Calculated properties

HSE predicts that the point defect Va_V^× in VNi2Al in P4/mmm (32-atom simulation cell, with respect to the elemental phases) (remark: doubtful: it includes the strain energy of another functional's geometry) has a formation energy of 2.24 eV.
HSE gives a Pb3S2Se(100) slab in Immm (8.4-Å-thick slab) a theoretical minimum vertical band gap of 2.005 eV.
LDA gives the (110) surface of ScHfRhZn in P4mm (9.1 Å film) a γ_surf of 1.92 J/m^2.
revTPSS predicts that the point defect Au_Rh in Cr2Rh in Fd-3m (1 out of 8) has a mean density of states in a window of roughly ±0.4 eV centred on E_F of 0.894 states/eV per atom.
r²SCAN gives the point defect Va_Ag^× in Pt4AgZn5 in P4/mmm (40-atom simulation cell) a mean outward NN displacement Δr around the defect of -0.029 Å and a largest displacement of a host atom of 0.069 Å.
rev-vdW-DF2 predicts that a neutral Ta vacancy (14-fold site) in Ta8Pt in I4/mmm (27-atom cell) has a mean density of states in a window of roughly ±0.4 eV centred on E_F of 0.841 states/eV per atom.
LDA gives Rb2CdF2Cl2 in I4/mmm a harmonic mean of the directional hole effective masses of 3.944 m₀.
HSE predicts that the point defect F_O (site 2 of 2) in TaV2MoO6 in P1 (1 out of 18) (remark: doubtful: it includes the strain energy of another functional's geometry) has a substitution energy of 1.55 eV.
HISS predicts that the (001) surface of PaCl4 in I41/amd (7.5 Å film) has a theoretical band gap E_g of 3.56 eV.
r2SCAN+rVV10 gives a CoCu2Al4(110) slab in C2/m (7.9-Å-thick slab) a mean density of states in a window of roughly ±0.2 eV centred on E_F of 0.471 states/eV per atom.
GGA-PBEsol predicts that Ga2AlIn3N6 in P1 has a volume of 13.1 Å³/atom.
GGA-PBEsol gives a Ca2CdAsBi(100) slab in Cmc2_1 (8.9-Å-thick slab) a theoretical minimum vertical band gap of 0.147 eV.
WC predicts that a thin (110)-oriented layer of Fe4PtNi (roughly 8 angstroms thick, using the ordered phase's crystallographic axes, outermost iron atoms replaced by ruthenium) has a total magnetic moment per atom of 0.93 μB/atom.
LDA gives TiVSi4 in C2/m (remark: doubtful: it includes the strain energy of another functional's geometry) a ΔE_f of -0.48 eV per atom.
r²SCAN predicts that a Cs2ZnSi(010) slab in Cmcm (19.4-Å-thick slab) has a WF of 2.01 eV.
r²SCAN gives the point defect Tl_Ga (site 1 of 3) in Ba2AgGa4Ge3 in C222 (1 out of 12) a mean density of states in a window of roughly ±0.4 eV centred on E_F of 0.333 states/eV per atom.
HSE predicts that a HgZnSeTe(11-20) slab in P3m1 (4.3-Å-thick slab) has an E_vac − E_CBM of 3.36 eV.
r2SCAN+rVV10 predicts that TiTaCr in Imma has a mean density of states in a window of roughly ±0.4 eV centred on E_F of 0.938 states/eV per atom.
r²SCAN predicts that the (100) surface of Hf5N4 in I4/m (10.6 Å film) has a γ_surf of 2.27 J/m^2.
r²SCAN gives a SrMgPd2Ga(100) slab in I-4m2 (8.4-Å-thick slab) a WF of 3.55 eV.
r²SCAN gives Sc2MnGaC in C2/m a theoretical band gap E_g of 0.00 eV.
OFR2 predicts that Ca3LaSn12 in P4/mmm has a mean density of states in a window of roughly ±0.4 eV centred on E_F of 0.456 states/eV per atom.
mBEEF predicts that a CrB-type YGe(110) slab (11.8-Å-thick slab) (remark: doubtful: it includes the strain energy of another functional's geometry) has a γ_surf of 1.53 J/m^2.
HSE06+D3(BJ) gives the point defect Pt_Hf^× (next to 6 S) in Hf2PtS4Se2 in P3m1 (36-atom simulation cell) a theoretical max. energy gap near E_F of 0.901 eV and a theoretical energy separation between the highest filled and lowest empty states of 0.901 eV.